DFT results

We ran DFT (PBEsol) on the (110) surface of NaBi (P4/mmm) (9.6 Å film) and found that its density of states within about 0.2 eV of the Fermi level is 0.430 states/eV per atom.
When a nanosheet of lead bromide (#164) (thickness of 3 layers) is calculated with DFT-LDA, the computed band gap is 2.3 eV. Experimentally, bulk PbBr2 (Pnma) has a band gap of 4.23 eV (from exciton spectrum).
When SnPb$_3$F$_8$ (#221) is calculated with DFT (PBEsol), the mean electronic relative permittivity is 3.516, the long-wavelength refractive index (mean over directions) is 1.875 and the birefringence (extraordinary less ordinary index) is 0.000.
We ran SevenNet-l3i5 (machine-learned potential) on the (001) surface of CdO (Fm-3m) (7.0 Å film) and found that its surface energy is 0.5 J/m2. In experiments on CdO (Fm-3m), the mean surface energy is 0.5 J/m² (rough surface enthalpy from heat of dissolution of powder, heat of solution calorimetry).
We ran r2SCAN meta-GGA on a neutral Au interstitial in Au2O (Pn-3m) (24-atom cell, Au-rich) (remark: doubtful) and found that its formation energy is 1.7 eV.
When Ti$_3$NiSi$_4$ (#6) is calculated with r2SCAN meta-GGA, the formation energy is -0.5 eV/atom.
We ran PET-OMat-S+D3(BJ) (machine-learned potential) on Y2ScIn3N6 (C2) and found that its formation energy is -0.9 eV/atom.
We ran PBE+D3(BJ) on a (0001)-oriented NaBi$_3$ surface (#194) (t$_{film}$ = 8.4 Å) and found that its work function is 3.6 eV.
When a (110)-oriented RuCo$_3$Al$_4$ surface (#123) (t$_{film}$ = 4.1 Å) is calculated with DFT (PBEsol), the density of states within about 0.2 eV of the Fermi level is 1.568 states/eV per atom.
We ran DFT (PBE) on FeMo$_2$Ni$_2$ (#12) (remark: not the ground state) and found that its net magnetic moment is 0.4 μB/atom.
We ran r2SCAN+rVV10 on W at a substitutional site (WMo) in molybdenum (12.5% W-doped) and found that its density of states within about 0.4 eV of the Fermi level is 0.573 states/eV per atom.
When a (10-10)-oriented TiCrP surface (#189) (t$_{film}$ = 11.0 Å) is calculated with DFT (PBEsol) (remark: doubtful), the density of states within about 0.2 eV of the Fermi level is 0.780 states/eV per atom.